DFT results

At the r2SCAN with half a core hole level, an O atom (neighbours Ga at 1.88 Å (which has 4 O), Ga at 2.01 Å (5 O), Zn at 2.08 Å (5 O), In at 2.19 Å (6 O)) in amorphous InGaZnO4 (defect-free, quenched sample 6, 1 eV broadening, energy scale calibrated to ZnO's measured peak) (remark: not checked against measurements; a learned potential made the glass) shows an O K-edge XAS peak cross-section (1st of 3 peaks) of 1.17 Mb, an O K-edge XAS intensity at the top of peak 2 of 3 (as a cross section) of 0.81 Mb and a σ_peak (O K-edge XAS, peak 3 of 3) of 0.71 Mb.